Simulation summary

YTiOF₅ (space group I4mm, no. 107) | r2SCAN | E_form -3.94 eV/atom
Ti₂NbSi (space group Cmcm, no. 63) | r2SCAN | E_form -0.51 eV/atom
Ag2PSe3 (space group C2/m) | r2SCAN | E_form -0.12 eV/atom
ZnTi₃O₇ (space group Cc, no. 9) | HSEsol | E_form -2.91 eV/atom
Na₂In₂Mo₉Se₁₁ (space group C2/c, no. 15) | HSE06 | E_form -0.68 eV/atom
AgAuHg (space group P3m1) | r²SCAN+rVV10 | E_form 0.02 eV/atom
Na₄CaCd₁₂In₁₂ (space group I4̄3m, no. 217) | r2SCAN | E_form -0.14 eV/atom
Zr₂ReCN (space group P4/nmm, no. 129) | PBEsol | E_form -1.20 eV/atom
ScTaCN (space group P4/nmm, no. 129) | r2SCAN | E_form -1.44 eV/atom
Ce3MnC3 (space group Cmcm) | r2SCAN | E_form -0.28 eV/atom
ordered W₀.₅Mo₁.₅O₃ (space group R3, no. 146) | r²SCAN+U | E_form -1.83 eV/atom
Lu₂ZrS₅ (space group C2/c, no. 15) | r²SCAN+rVV10 | E_form -2.08 eV/atom
Mg₅O₄(O₂) (space group I4/mmm, no. 139) | r2SCAN | E_form -2.50 eV/atom
BaSrOs₂Ir₂B₄ (space group P4̄m2, no. 115) | r2SCAN | E_form -0.46 eV/atom
LuAgMgTe₃ (space group P3m1, no. 156) | r2SCAN | E_form -0.97 eV/atom
GaAlSe₃ (space group Pnma, no. 62) | r²SCAN+rVV10 | E_form -0.84 eV/atom
HfTi₃NbN₅ (space group R3m, no. 160) | r2SCAN | E_form -1.75 eV/atom
CoCr₃RhO₁₂ (space group P1̄, no. 2) | r²SCAN+U | E_form -1.44 eV/atom
Mg2Cu6Si3 (space group Ibam) | r2SCAN | E_form 0.06 eV/atom
FeRuSi₂ (space group Fm3̄m, no. 225) | r2SCAN | E_form -0.39 eV/atom
RuRh₃Be₁₆Al₄ (space group P3m1, no. 156) | r2SCAN | E_form -0.55 eV/atom
Al6Sb4Te3 (space group Cc) | r²SCAN+rVV10 | E_form -0.35 eV/atom
Cu2ZnGe5P8 (space group P1) | r²SCAN+rVV10 | E_form -0.17 eV/atom
Cu₃Zn₃In (space group I4mm, no. 107) | r2SCAN | E_form -0.02 eV/atom
Ta₇WGe₈As₈ (space group P4mm, no. 99) | r2SCAN | E_form -0.32 eV/atom
Pt₇Te₆ (space group R3̄m, no. 166) | r²SCAN+D4 | E_form -0.32 eV/atom
ZrGeO₄ (space group Cmmm, no. 65) | HSE06 | E_form -2.53 eV/atom
Ba₃Bi₂TeO₉ (space group P3̄c1, no. 165) | r2SCAN | E_form -2.10 eV/atom
Cs₂NaNi₂PtRhTe₆ (space group C2/m, no. 12) | r²SCAN+rVV10 | E_form -0.63 eV/atom
SrOs₂Si₂ (space group I4/mmm, no. 139) | r2SCAN | E_form -0.53 eV/atom
SrWSiN₄ (space group P1, no. 1) | r2SCAN | E_form -1.09 eV/atom
Y₃ZrN₄ (space group Cmmm, no. 65) | r2SCAN | E_form -1.97 eV/atom